According to r2SCAN, MgZr2Pd3 in P4/mmm, tetragonal has an intensity reflection coefficient at 450 nm of 34 %, an intensity reflection coefficient at 550 nm of 52 %, an intensity reflection coefficient at 633 nm of 64 % and an intensity reflection coefficient at 650 nm of 66 %.
At the r2SCAN level, CaAu2Zn6 in P4/mmm, tetragonal shows an intensity reflection coefficient at 450 nm of 74 %, an intensity reflection coefficient at 550 nm of 63 %, an intensity reflection coefficient at 633 nm of 79 % and an intensity reflection coefficient at 650 nm of 79 %.
At the r2SCAN level, MgZrIr in Pnma, orthorhombic shows an intensity reflection coefficient at 450 nm of 47 %, an intensity reflection coefficient at 550 nm of 51 %, an intensity reflection coefficient at 633 nm of 49 % and an intensity reflection coefficient at 650 nm of 50 %.
At the r2SCAN level, Ca2MgAg3Zn4 in P-4m2, tetragonal shows an intensity reflection coefficient at 450 nm of 72 %, an intensity reflection coefficient at 550 nm of 83 %, an intensity reflection coefficient at 633 nm of 84 % and an intensity reflection coefficient at 650 nm of 85 %.
According to r2SCAN, PrIr2B2 in Fddd has an intensity reflection coefficient at 450 nm of 44 %, an intensity reflection coefficient at 550 nm of 38 %, an intensity reflection coefficient at 633 nm of 36 % and an intensity reflection coefficient at 650 nm of 36 %.
At the r2SCAN level, HfZr in Pmma shows an intensity reflection coefficient at 450 nm of 59 %, an intensity reflection coefficient at 550 nm of 61 %, an intensity reflection coefficient at 633 nm of 58 % and an intensity reflection coefficient at 650 nm of 57 %.
At the r2SCAN level, NiPd2As2 in Ibam, orthorhombic shows an intensity reflection coefficient at 450 nm of 58 %, an intensity reflection coefficient at 550 nm of 59 %, an intensity reflection coefficient at 633 nm of 61 % and an intensity reflection coefficient at 650 nm of 61 %.
According to r2SCAN, DyNiSb2 in P4/nmm, tetragonal has an intensity reflection coefficient at 450 nm of 53 %, an intensity reflection coefficient at 550 nm of 41 %, an intensity reflection coefficient at 633 nm of 49 % and an intensity reflection coefficient at 650 nm of 51 %.
According to r²SCAN+rVV10, Ga3Bi2 in R-3c, rhombohedral has an intensity reflection coefficient at 450 nm of 66 %, an intensity reflection coefficient at 550 nm of 68 %, an intensity reflection coefficient at 633 nm of 66 % and an intensity reflection coefficient at 650 nm of 66 %.
At the r2SCAN level, YbCo6Ge6 in P6/mmm, hexagonal shows an intensity reflection coefficient at 450 nm of 45 %, an intensity reflection coefficient at 550 nm of 46 %, an intensity reflection coefficient at 633 nm of 49 % and an intensity reflection coefficient at 650 nm of 50 %.
According to r²SCAN+rVV10, LaInBi3 in P2_1/m, monoclinic has an intensity reflection coefficient at 450 nm of 60 %, an intensity reflection coefficient at 550 nm of 61 %, an intensity reflection coefficient at 633 nm of 61 % and an intensity reflection coefficient at 650 nm of 60 %.
At the r²SCAN+rVV10 level, Y4C2Te in R-3m, rhombohedral shows an intensity reflection coefficient at 450 nm of 35 %, an intensity reflection coefficient at 550 nm of 34 %, an intensity reflection coefficient at 633 nm of 35 % and an intensity reflection coefficient at 650 nm of 35 %.